Q: What does r2SCAN give for rhombohedral BiGaO₃ in R3c?
A: The density is 8.93 g/cm³, the energy above competing phases is 48 meV/atom and the cohesive energy is 4.35 eV/atom.

Q: What does r2SCAN give for orthorhombic PbZrO₃ in Amm2?
A: The density is 7.84 g/cm³, the energy above competing phases is 38 meV/atom and the cohesive energy is 6.09 eV/atom.
Measurements on PbZrO3 (Pbam) find a density of 8.3 g/cm³.

Q: What does r2SCAN+rVV10 give for orthorhombic Cs₂Cu₂TiTe₄ in C222?
A: The density is 5.50 g/cm³, the energy above competing phases is -59 meV/atom and the cohesive energy is 3.62 eV/atom.

Q: What does r2SCAN+rVV10 give for orthorhombic Au₂SnTeS₂ in Imm2?
A: The density is 7.42 g/cm³, the energy above competing phases is 230 meV/atom and the cohesive energy is 3.35 eV/atom.

Task: estimate the PBEsol result for hexagonal Ta₂GaN in P6₃/mmc.
Answer: density 13.76 g/cm³, energy above competing phases 97 meV/atom and states at Fermi level 0.30 per eV per atom

Q: What does r2SCAN+U give for BiFe7(PO4)8 in P1?
A: The density is 3.05 g/cm³ and the energy above competing phases is 49 meV/atom.

Task: estimate the r2SCAN+rVV10 result for hexagonal KSnAs in P6₃mc.
Answer: density 4.16 g/cm³, energy above competing phases -36 meV/atom and cohesive energy 2.99 eV/atom

Task: estimate the r2SCAN+rVV10 result for K3Na2AuP2 in P63/mmc.
Answer: density 3.11 g/cm³, energy above competing phases 18 meV/atom and cohesive energy 2.49 eV/atom

Task: estimate the r2SCAN result for CsCl-type RuAl.
Answer: density 8.03 g/cm³, energy above competing phases -74 meV/atom, cohesive energy 5.66 eV/atom and states at Fermi level 0.77 per eV per atom
In experiments on RuAl (Pm-3m), the density is 7.95 g/cm³ (B2).

Q: What does r2SCAN give for tetragonal Fe₃Pd₄Cu in P4/mmm?
A: The density is 10.03 g/cm³, the energy above competing phases is 23 meV/atom, the cohesive energy is 4.41 eV/atom and the states at Fermi level is 0.59 per eV per atom.

Task: estimate the r2SCAN result for Mn2Fe3Al4 in I4/mmm (no spin).
Answer: density 6.21 g/cm³, cohesive energy 3.92 eV/atom and states at Fermi level 1.082 per eV per atom

Task: estimate the r2SCAN result for orthorhombic Sc₃Ge₇ in Cmmm.
Answer: density 5.89 g/cm³, energy above competing phases 82 meV/atom, cohesive energy 4.37 eV/atom and states at Fermi level 0.32 per eV per atom

Task: estimate the r2SCAN result for cubic ZrCu₄Ag in F4̄3m.
Answer: density 9.04 g/cm³, energy above competing phases -24 meV/atom, cohesive energy 4.18 eV/atom and states at Fermi level 0.61 per eV per atom

Q: What does r2SCAN+U give for MnZrO3 in R3c?
A: The density is 5.28 g/cm³ and the energy above competing phases is 28 meV/atom.

Task: estimate the r2SCAN result for tetragonal Mg₃Ga₂O₆ in I4/mmm.
Answer: density 4.34 g/cm³, energy above competing phases 458 meV/atom and cohesive energy 4.68 eV/atom

Task: estimate the r2SCAN+rVV10 result for hexagonal SrEuAs₂ in P6̄2m.
Answer: density 5.52 g/cm³, energy above competing phases 9 meV/atom, cohesive energy 3.94 eV/atom and states at Fermi level 0.69 per eV per atom